First-principles data

According to DFT-r2SCAN, Mg2IrGa (P63/mmc, no. 194) has a V_zz at the Mg nucleus of -0.83 ×10²¹ V/m², an asymmetry parameter η of the Mg EFG tensor of 0.00, an absolute value of eQV_zz/h at the magnesium nucleus of 3.99 MHz, a highest NQR transition frequency for Mg of 1.20 MHz, a V_zz at the Ga nucleus of 15.9 ×10²¹ V/m² and an asymmetry parameter η of the Ga EFG tensor of 0.00.
According to DFT-r2SCAN, Mg3Ag4Al2 (C2/m, no. 12) has a V_zz at the Al nucleus of 1.60 ×10²¹ V/m², an asymmetry parameter η of the Al EFG tensor of 0.46, an absolute value of eQV_zz/h at the aluminum nucleus of 5.66 MHz and a highest NQR transition frequency for Al of 1.63 MHz.